{"compound": "CaOsRuO6", "space_group": "P312, trigonal", "system": "fixed SrOsRuO6 cell", "method": "LAK", "maximum local spin moment [Bohr magnetons]": 0.000}
{"compound": "Pb2LaTaO6", "space_group": "R-3", "method": "DFT (LDA)", "computed min. direct gap [eV]": 2.758}
{"compound": "tetragonal potassium azide", "space_group": "I4/mcm, tetragonal", "method": "DFT (LDA)", "computed min. direct gap [eV]": 4.096}
{"compound": "beta-silicon nitride", "system": "[0001]–[1-100] shear strain: +1.12%", "method": "MACE-MPA-0 (machine-learned potential)", "energy difference ΔE with respect to the unstrained lattice [meV per atom]": 0.458, "shear stress [GPa]": 1.236}
{"compound": "AlScZr2", "space_group": "Pmm2", "method": "DFT-HSE06", "remark": "doubtful: it includes the strain energy of another functional's geometry", "enthalpy of formation [eV atom⁻¹]": -0.2}
{"compound": "Sb5AlN3P3", "space_group": "P3m1", "system": "on the lattice of In5AlN3P3", "method": "DFT-HSE06", "density of electronic states g(E) within roughly 0.4 eV on either side of the Fermi level [states/eV per atom]": 0.284}
{"compound": "CdZn5STe2Se3", "space_group": "Cm, monoclinic", "method": "DFT-r2SCAN", "atomic volume [Å³/atom]": 25}
{"compound": "TiNi2B2", "space_group": "I4/mmm", "method": "DFT-r2SCAN", "density of electronic states g(E) within roughly 0.2 eV on either side of the Fermi level [states/eV per atom]": 0.545, "direction-averaged ωp [eV]": 4.975, "ab-plane unscreened plasma frequency [eV]": 4.020, "free-carrier plasma energy in the c direction [eV]": 6.476, "ρ0λ averaged over transport directions [10⁻¹⁶ Ω m²]": 8.939, "product of resistivity and electron mean free path in the ab plane [10⁻¹⁶ Ω m²]": 11.78}
{"compound": "BePbGe2P4", "space_group": "I-4, tetragonal", "method": "r2SCAN+D3(BJ)", "density of electronic states g(E) within roughly 0.2 eV on either side of the Fermi level [states/eV per atom]": 0.456}
{"compound": "ordered In0.6Ga0.4P0.6As0.4", "space_group": "Imm2, orthorhombic", "system": "(001) plane strained biaxially by -1%", "method": "r2SCAN+D4", "atomic volume [Å³/atom]": 24}
{"compound": "K2PdF3Br", "space_group": "Amm2, orthorhombic", "method": "DFT-r2SCAN", "remark": "doubtful", "CBM effective mass [m₀]": 1.26}
{"compound": "Si2GeC", "space_group": "P-4m2, tetragonal", "method": "LAK", "atomic volume [Å³/atom]": 16}
{"compound": "MgHfCu2Ga2", "space_group": "P-3m1, trigonal", "method": "DFT-r2SCAN", "300 K lattice-scattering resistivity in the basal plane [micro-ohm cm]": 13.19, "ρc (phonon-limited, 300 K) [micro-ohm cm]": 13.30, "electron-phonon coupling parameter": 0.312, "electronic MFP λe (T = 300 K) [nm]": 10.88}
{"compound": "LiSc2TaO6", "space_group": "R3, rhombohedral", "system": "(0001) plane strained biaxially by +0.75%", "method": "DFT-HSE06", "computed min. direct gap [eV]": 6.037, "energy difference ΔE with respect to the unstrained lattice [meV per atom]": 1.344, "average in-plane stress (tensile positive) [GPa]": 2.457}
{"compound": "BaScPd2Ga2", "space_group": "P-3m1, trigonal", "method": "DFT-PBEsol", "remark": "doubtful", "free-carrier plasma energy in the c direction [eV]": 2.850}
{"compound": "Ba2Zn2O2SeTe", "space_group": "P3m1, trigonal", "method": "DFT-PBEsol", "CBM effective mass [m₀]": 0.21}
{"compound": "Mn2Ni3Ag", "space_group": "P4/mmm, tetragonal", "method": "DFT-PBEsol", "density of electronic states g(E) within roughly 0.2 eV on either side of the Fermi level [states/eV per atom]": 0.603, "spin polarization near the Fermi level [%]": 7.41, "Voigt–Reuss–Hill shear modulus [GPa]": 58.45, "polycrystalline Young's modulus (Hill) [GPa]": 157.4, "c11 [GPa]": 203.4, "c12 [GPa]": 173.5}
{"compound": "Ru2GaAl", "space_group": "Fm-3m", "method": "PET-OMAD-S (machine-learned potential)", "atomic volume [Å³/atom]": 13}
{"compound": "BaAg2GeSSe3", "space_group": "P1, triclinic", "system": "-1% strain applied along the [100] axis", "method": "DFT-PBEsol", "energy difference ΔE with respect to the unstrained lattice [meV per atom]": 0.280, "uniaxial normal stress (compression negative) [GPa]": -0.358}
{"compound": "LiTiRhSi", "space_group": "F-43m, cubic", "method": "rSCAN", "CBM effective mass [m₀]": 0.72}
{"compound": "GaAl4N2As3", "space_group": "R3m, rhombohedral", "system": "(0001) plane strained biaxially by +1.5%", "method": "PET-MAD-S 1.6 (machine-learned potential)", "energy difference ΔE with respect to the unstrained lattice [meV per atom]": 4.268, "average in-plane stress (tensile positive) [GPa]": 2.557}
{"compound": "rock-salt zirconium nitride", "system": "+1.5% strain applied along the [111] axis", "method": "DFT-PBEsol", "product of resistivity and electron mean free path in the ab plane [10⁻¹⁶ Ω m²]": 6.757, "c-axis resistivity–mean free path product [10⁻¹⁶ Ω m²]": 6.621, "energy difference ΔE with respect to the unstrained lattice [meV per atom]": 2.660, "uniaxial normal stress (compression negative) [GPa]": 4.853}
{"compound": "CuInGa4Te8", "space_group": "P-42m, tetragonal", "method": "DFT-HSE06", "computed min. direct gap [eV]": 1.075}
{"compound": "hafnium indium carbide MAX phase", "system": "at 12 GPa", "method": "DFT-HSE06", "atomic volume [Å³/atom]": 16}